First-principles data

Silver-site lead in AgCuGa<sub>4</sub> [P4/mmm, no. 123] (substitution level 1/4) was studied in HSE06, where its average DOS within approximately ±0.4 eV of the Fermi level equals 0.256 states/eV per atom.

Within PBEsol, V<sub>3</sub>Cr<sub>4</sub> [R3m, no. 160] is found to have a C<sub>33</sub> of 324.9 GPa, a C<sub>44</sub> of 126.4 GPa, a Poisson's ratio (Hill) of 0.341, an aggregate compressional wave velocity V<sub>P</sub> of 7.062 km s⁻¹, an aggregate shear-wave velocity V<sub>S</sub> of 3.472 km s⁻¹ and a Debye temperature from elastic constants of 509.9 K.